Simulation summary

ordered W0.5Mo0.5STe (P-6m2), under uniaxial strain of -1.5% in the [1-100] direction by LDA => strain energy per atom 2.967 meV/atom, uniaxial tensile stress (negative in compression) -3.002 GPa
SbTiO3 (P4mm) by r2SCAN (remark: not the ground state) => electronic DOS in a window of about ±0.4 eV centered on the Fermi energy 0.280 states/eV per atom, largest single-site spin moment (m_max) 0.646 μB
ordered W0.5Mo0.5 (Cmme), pressurized to 3 GPa by vdW-DF-cx => V/N 16 Å³/atom
ordered PbS0.5Se0.5 (P4/mmm), under uniaxial strain of +2% in the [001] direction by WC (remark: without LO-TO splitting) => top zone-centre optical mode 100 cm⁻¹
CsCl-type CoTi by PBE => magnetic moment 0.4 μ_B/atom
rock-salt TiC (Fm-3m), at 5 GPa by rSCAN => electronic DOS in a window of about ±0.2 eV centered on the Fermi energy 0.129 states/eV per atom
GaAlO3 (Cm), under uniaxial strain of -0.8% in the [001] direction by PBEsol => V/N 10 Å³/atom
ordered SnS1.4Se0.6 (P3m1), 20% unlike-species pairs, P3m1 ordering by r2SCAN+D3(BJ) => V/N 24 Å³/atom
BAl3Sb4 (P-4m2) by LDA => elastic stiffness constant C33 106.9 GPa, elastic stiffness constant C44 41.13 GPa
HfMoN2 (P-6m2), pressurized to 10 GPa by PBEsol => V/N 10 Å³/atom
HfGeO4 (Cmmm), +1.5% biaxial strain in the (001) plane by SevenNet-l3i5 (machine-learned potential) => minimum optical phonon frequency ω_min at the Γ point (imaginary modes negative) 137.4 cm⁻¹
hcp Rh (P63/mmc) by PBE (remark: without LO-TO splitting) => top zone-centre optical mode 244 cm⁻¹